DFT results

Re3KO2N4 (space group Amm2), element: K / PBEsol, harmonic / PBEsol frequency of the lowest zone-center optical mode (imaginary given as negative) 74 1/cm / ω_max(Γ) (PBEsol, no NAC) 781 1/cm / PBEsol frequency of the softest cell-doubling mode (negative values denote imaginary modes) 17 1/cm / largest imaginary phonon frequency from PBEsol (shown as negative, 0 if none) 0 1/cm / ω_max (PBEsol phonons) 782 1/cm / ⟨ω_ph⟩ from PBEsol 420 1/cm